Simulation summary

Formula, Case, Functional, Remark, "Segregation energy at the most stable site, relative to the most stable site in bulk Ir (negative = bound) [eV]"
Zn impurity in a Σ5(001) twist boundary of FCC Ir, 1.35 solute atoms per nm², DFT (PBEsol), the same calculation in r2SCAN missed its lab check, -0.35